DFT results

Formula & System & Theory & Remark & Result \\
\hline
MgZnO$_{2}$(Pmc21):Hf_Zn 12.5%, 2.6×10²¹ cm⁻³ & ordered alloy, periodic array of neutral dopants, at the undoped r2SCAN lattice, no spin-orbit coupling & LAK on r2SCAN geometries & not checked against measurements; the host is distorted throughout the cell & theoretical mean height above the valence band edge of the impurity band in the forbidden gap 2.70 eV; theoretical lowest energy of the dopant-induced band in the gap, referenced to the top of the valence band 2.10 eV; theoretical upper edge of the dopant-induced band in the gap with respect to the valence-band maximum 2.91 eV; proportion of in-gap impurity band states occupied by electrons 100 %; projection of the in-gap impurity band onto the Hf atom 2 %; weight of the in-gap impurity band on the neighbors of Hf 2 % \\
N-site-doped AlN (P63mc, [As]/([As]+[N]) = 2.78%, N_As = 1.3×10²¹ cm⁻³) & periodic array of neutral dopants, at the undoped r2SCAN lattice, no spin-orbit coupling & TASK on r2SCAN geometries & not checked against measurements; the valence band edge is ill-defined & theoretical mean height above the valence band edge of the impurity band in the forbidden gap 0.84 eV; theoretical lowest energy of the dopant-induced band in the gap, referenced to the top of the valence band 0.53 eV; theoretical upper edge of the dopant-induced band in the gap with respect to the valence-band maximum 1.13 eV; proportion of in-gap impurity band states occupied by electrons 100 %; projection of the in-gap impurity band onto the As atom 39 %; weight of the in-gap impurity band on the neighbors of As 13 % \\